Computed values

Within r2SCAN, ordered Mg₀.₅Zn₀.₅Se [P4̄m2, No. 115] is found to have an average LO phonon energy of 35 meV, a high-frequency relative permittivity used in polaron modelling of 5.22 and an ε_static (polaron model input) of 8.1.